First-principles data

Compound; Symmetry; Method; Result
Ca2RhZn6; P-3m1; r2SCAN meta-GGA; "free-carrier plasma frequency 4.68 eV; root mean square (RMS) electron velocity on the Fermi surface 6.42 ×10⁵ m/s; product of resistivity and mean free path 15.3 ×10⁻¹⁶ Ω m²; minimum unscreened plasma frequency 4.67 eV; max. plasma freq. 4.71 eV; ρλ along the most favorable axis 15.1 ×10⁻¹⁶ Ω m²"
scandium manganese silicide Sc3MnSi3; C2/m; r2SCAN meta-GGA; "free-carrier plasma frequency 1.54 eV; root mean square (RMS) electron velocity on the Fermi surface 1.65 ×10⁵ m/s; product of resistivity and mean free path 38.2 ×10⁻¹⁶ Ω m²; minimum unscreened plasma frequency 1.24 eV; max. plasma freq. 1.74 eV; ρλ along the most favorable axis 30.7 ×10⁻¹⁶ Ω m²"
copper nickel tin sulfide CuNi3Sn2S8; Imm2; r2SCAN meta-GGA; "free-carrier plasma frequency 1.35 eV; root mean square (RMS) electron velocity on the Fermi surface 1.69 ×10⁵ m/s; product of resistivity and mean free path 49.3 ×10⁻¹⁶ Ω m²; minimum unscreened plasma frequency 1.08 eV; max. plasma freq. 1.72 eV; ρλ along the most favorable axis 32.4 ×10⁻¹⁶ Ω m²"
cobalt indium tantalum sulfide CoInTaS3; P2_1/m; r2SCAN meta-GGA; "free-carrier plasma frequency 1.32 eV; root mean square (RMS) electron velocity on the Fermi surface 2.62 ×10⁵ m/s; product of resistivity and mean free path 78.6 ×10⁻¹⁶ Ω m²; minimum unscreened plasma frequency 0.67 eV; max. plasma freq. 1.93 eV; ρλ along the most favorable axis 40.3 ×10⁻¹⁶ Ω m²"
palladium indium antimonide PdInSb; F-43m; r2SCAN meta-GGA; "free-carrier plasma frequency 5.70 eV; root mean square (RMS) electron velocity on the Fermi surface 9.39 ×10⁵ m/s; product of resistivity and mean free path 14.5 ×10⁻¹⁶ Ω m²"
Mg2Ni2AgZn5; P4/mbm; r2SCAN meta-GGA; "free-carrier plasma frequency 5.34 eV; root mean square (RMS) electron velocity on the Fermi surface 6.64 ×10⁵ m/s; product of resistivity and mean free path 12.3 ×10⁻¹⁶ Ω m²; minimum unscreened plasma frequency 5.04 eV; max. plasma freq. 5.91 eV; ρλ along the most favorable axis 11.1 ×10⁻¹⁶ Ω m²"
Sr-Pd-Ag compound SrPd4Ag8; I4/mmm; r2SCAN meta-GGA; "free-carrier plasma frequency 5.22 eV; root mean square (RMS) electron velocity on the Fermi surface 8.44 ×10⁵ m/s; product of resistivity and mean free path 15.9 ×10⁻¹⁶ Ω m²; minimum unscreened plasma frequency 5.04 eV; max. plasma freq. 5.31 eV; ρλ along the most favorable axis 15.8 ×10⁻¹⁶ Ω m²"
La-Rh-Zn compound La5RhZn2; Pbam; r2SCAN meta-GGA; "free-carrier plasma frequency 2.08 eV; root mean square (RMS) electron velocity on the Fermi surface 2.15 ×10⁵ m/s; product of resistivity and mean free path 26.0 ×10⁻¹⁶ Ω m²; minimum unscreened plasma frequency 1.65 eV; max. plasma freq. 2.60 eV; ρλ along the most favorable axis 16.6 ×10⁻¹⁶ Ω m²"